Simulation summary

- AlBP2 (P-4m2), -1.5% [110] uniaxial strain, lateral dimensions fixed: LDA (VWN) theoretical band gap 0.43 eV
- AcLuS3 (Cmcm): hybrid DFT (HSE06) theoretical band gap 1.76 eV
- CaAuO2 (C2/m), constrained to the SrAuO2 lattice: hybrid DFT (HSE06) theoretical band gap 2.61 eV
- Cs2Na2HgAs2 (R-3m): DFT (r2SCAN) theoretical band gap 1.01 eV
- Sr4TeSI2 (P2/m): DFT (r2SCAN) theoretical band gap 0.00 eV
- molybdenum disulfide (MoS2) (R-3m), constrained to the HfS2 lattice: hybrid DFT (HSE06) theoretical band gap 0.00 eV
- Cs2Ca2SbAs (P4mm): DFT (LDA) theoretical band gap 1.76 eV
- ScAuS2 (R3m): hybrid DFT (HSE06) theoretical band gap 1.55 eV
- Ti3Ir2In3 (P-62m): DFT (r2SCAN) theoretical band gap 0.00 eV
- ordered Si0.5Ge1.5N2O (P1): DFT (r2SCAN) theoretical band gap 3.91 eV
- Ra2LaBiO6 (R-3): B1WC theoretical band gap 3.53 eV
- B19 TiPd (Pmma): TM theoretical band gap 0.00 eV
- ZnInGaSe2STe (P1): PBEsol+U theoretical band gap 1.16 eV
- MgHfN2 (R-3m), -1% [0001] uniaxial strain: rVV10 theoretical band gap 1.28 eV
- RbPtO6Cl (P312): hybrid DFT (HSE06) theoretical band gap 3.50 eV
- TaWSe3Te (P3m1), +1.5% shear strain between [0001] and [1-100]: HISS theoretical band gap 0.00 eV